{"compound": "GaAl3PAs3", "space_group": "Amm2", "system": "neutral Ga-on-P antisite, 64-atom cell", "method": "HLE17", "net spin moment of the cell [μB]": 1.982, "largest spin moment on one atom [μB]": 0.344}
{"compound": "RbGeSbBr6", "space_group": "P312, trigonal", "system": "neutral F_i defect, 27-atom cell", "method": "DD-RSH-CAM", "remark": "doubtful", "net spin moment of the cell [μB]": 1}
{"compound": "Sr2Sn3O8", "space_group": "C2/m, monoclinic", "system": "P_O defect (site 2 of 3), 1 in 16", "method": "r2SCAN", "net spin moment of the cell [μB]": 1, "largest spin moment on one atom [μB]": 0.546}
{"compound": "magnesium aluminium oxide spinel", "space_group": "Fd-3m, cubic", "system": "Lu_Mg defect, 1 in 8", "method": "HSE06", "remark": "doubtful", "net spin moment of the cell [μB]": 0.000, "largest spin moment on one atom [μB]": 0.000}
{"compound": "GdH2O2Cl", "space_group": "P21/m", "system": "neutral Gd vacancy, 24-atom cell", "method": "PBEsol+U", "net spin moment of the cell [μB]": 22, "largest spin moment on one atom [μB]": 6.857}
{"compound": "RbSbS2", "space_group": "P-1, triclinic", "system": "P_S defect (site 3 of 4), 1 in 16", "method": "r2SCAN", "net spin moment of the cell [μB]": 1, "largest spin moment on one atom [μB]": 0.393}
{"compound": "Na2BSO4F3", "space_group": "P-1, triclinic", "system": "N_O defect (site 2 of 4), 12.5% N", "method": "WC", "net spin moment of the cell [μB]": 1, "largest spin moment on one atom [μB]": 0.769}
{"compound": "Sr2ZnS3", "space_group": "Pnma, orthorhombic", "system": "As_S defect (site 2 of 3), 1 in 24", "method": "r2SCAN+D3(BJ)", "net spin moment of the cell [μB]": 1, "largest spin moment on one atom [μB]": 0.384}